{"formula": "Pd₄Sr₂As₂SbP", "sg": "P4mm", "case": "2/2 superlattice", "xc": "DFT (PBE)", "DOS within ~0.4 eV of EF [states/eV per atom]": 0.428}
{"formula": "LuLaGeI₂", "case": "isolated sheet, bilayer, 180° twist, I on top of Lu", "xc": "PBE+D3(BJ)", "remark": "doubtful: the gap is so narrow that the bands may be crossed or inverted", "theoretical minimum direct band gap [eV]": 0.286}
{"formula": "VTaCN", "sg": "Pmn2₁", "case": "1/1 superlattice", "xc": "DFT (PBEsol)", "ρ [g cm⁻³]": 10.77, "average nearest-neighbor distance [Å]": 2.129, "cell length a [Å]": 2.893, "lattice parameter b [Å]": 5.515, "unit cell dimension c [Å]": 4.986, "average distance d_avg from N to the 6 nearest atoms [Å]": 2.168}
{"formula": "Ba2F2IBr", "sg": "P4mm", "case": "1 + 1 superlattice", "xc": "DFT (r2SCAN)", "theoretical VBM–CBM gap [eV]": 4.90}
{"formula": "Tl₂Sr", "sg": "P6₃/mmc", "xc": "PET-OMat-S (machine-learned potential)", "formation energy [eV per atom]": -0.35}
{"formula": "NiAgCu2", "sg": "P4/mmm", "xc": "SevenNet-0 (machine-learned potential)", "bulk modulus B0 [GPa]": 136}
{"formula": "Li2Mg2BiAs", "sg": "Pmm2", "case": "3 + 3 superlattice", "xc": "DFT (PBEsol)", "average distance d_avg from Bi to the 9 nearest atoms [Å]": 2.950}
{"formula": "SiGeO4", "sg": "F-43m", "case": "1 + 1 superlattice", "xc": "DFT (r2SCAN)", "remark": "doubtful", "harmonic mean of the directional hole effective masses [m_0]": 1.721}
{"formula": "ReW₃", "sg": "P4₂/mmc", "xc": "DFT (PBE)", "formation energy [eV per atom]": 0.12}
{"formula": "ScInGa2O6", "sg": "P-6m2", "case": "2 + 2 superlattice", "xc": "DFT (LDA)", "harmonic mean of the directional hole effective masses [m_0]": 2.671}
{"formula": "RbO", "sg": "Immm", "measured": "formation enthalpy = -472 kJ/mol for Rb2O2 (298 K)", "xc": "DFT (PBE)", "remark": "doubtful: it includes the strain energy of another functional's geometry", "formation energy [eV per atom]": -0.94}
{"formula": "BiSbTe₃", "case": "isolated sheet, two monolayers stacked with a 180° twist, tellurium above deeper-lying tellurium", "xc": "HSE06@PBE", "IP [eV]": 4.89}